r²SCAN predicts that Pa<sub>3</sub>O (021) in Immm has a surface energy of 1.62 J/m^2. r²SCAN gives Cd<sub>16</sub>Zn<sub>15</sub>InPTe<sub>31</sub> (010) in Cm a surface energy of 0.28 J/m^2. r²SCAN predicts that Y<sub>2</sub>Hf<sub>4</sub>Ga<sub>3</sub>N<sub>3</sub> (100) in Cmcm has a surface energy of 1.77 J/m^2. r²SCAN gives VIr<sub>4</sub>Zn<sub>3</sub> (212) in Pmmn a surface energy of 2.21 J/m^2. r²SCAN gives Ta<sub>35</sub>WN<sub>18</sub> (010) in P1 a surface energy of 2.98 J/m^2. r²SCAN gives full-Heusler MgPd<sub>2</sub>Sb (111) a surface energy of 0.97 J/m^2. r²SCAN predicts that the (10-17) surface of calcite CaCO3 in R-3c (remark: perhaps lowered by a distortion) has a surface energy of 0.60 J/m^2. In the lab, CaCO3 (R-3c) shows a surface energy of 0.23 J/m² (experimental). DFT-LDA predicts that the (111) surface of cubic NiP2 in Pa-3 (no spin) has a surface energy of 1.59 J/m^2. r²SCAN+rVV10 predicts that a (101) slab of wulfenite (PbMoO<sub>4</sub>) has a surface energy of 0.47 J/m^2. r²SCAN predicts that the (13-1) surface of In7Ga16SbN24 in Pm has a surface energy of 1.47 J/m^2. r²SCAN gives Sr<sub>10</sub>GaGe<sub>5</sub> (001) in I422 a surface energy of 0.63 J/m^2. r²SCAN predicts that the (001) surface of HfTi3O8 in P21 has a surface energy of 1.07 J/m^2. r²SCAN gives Li<sub>2</sub>HgAl<sub>2</sub>S<sub>5</sub> (150) in Cm a surface energy of 0.53 J/m^2. r²SCAN predicts that CdPd<sub>7</sub>BrF<sub>15</sub> (01-12) in R3 (remark: may be polar) has a surface energy of 0.58 J/m^2. r²SCAN predicts that Ni<sub>2</sub>MnIn (110) in Fm-3m has a surface energy of 1.43 J/m^2. r²SCAN gives CoAl<sub>3</sub> (010) in Pnma (spin-paired calculation) a surface energy of 1.73 J/m^2. r²SCAN+rVV10 gives CsSnTe<sub>2</sub> (104) in P4/nmm (remark: perhaps lowered by a distortion) a surface energy of 0.21 J/m^2. r²SCAN gives BeCdSn<sub>2</sub>P<sub>4</sub> (100) in I-4 a surface energy of 0.84 J/m^2. r²SCAN predicts that Co<sub>2</sub>TaGe (101) in I4/mmm has a surface energy of 1.95 J/m^2. r²SCAN gives RbSrRu<sub>4</sub>As<sub>4</sub> (001) in P4/mmm (another termination) a surface energy of 0.56 J/m^2. r²SCAN predicts that the (011) surface of K2Ca2(SO4)3 in P212121 (remark: perhaps lowered by a distortion) has a surface energy of 0.61 J/m^2. r²SCAN gives Ba<sub>3</sub>MgSi<sub>2</sub>O<sub>8</sub> (0001) in P-3m1 a surface energy of 0.90 J/m^2. GGA-PBEsol gives Sc<sub>3</sub>Ti<sub>3</sub>C<sub>5</sub> (131) in Cm a surface energy of 1.63 J/m^2. r²SCAN predicts that V<sub>4</sub>Mo<sub>3</sub>Tc (12-38) in R-3m has a surface energy of 3.22 J/m^2.